{"compound": "Ba6Mn6Zn6Se17S", "space_group": "Cm", "method": "DFT (PBEsol)", "remark": "not the ground state", "largest local magnetic moment (spin contribution) [Bohr magnetons]": 4.425}
{"compound": "YMo₂W₂Cu₃O₁₂", "space_group": "C2/m, no. 12", "method": "r2SCAN meta-GGA", "remark": "doubtful: differences from other cells or methods may come from unequal k-meshes, smearings or other settings", "largest local magnetic moment (spin contribution) [Bohr magnetons]": 1.474}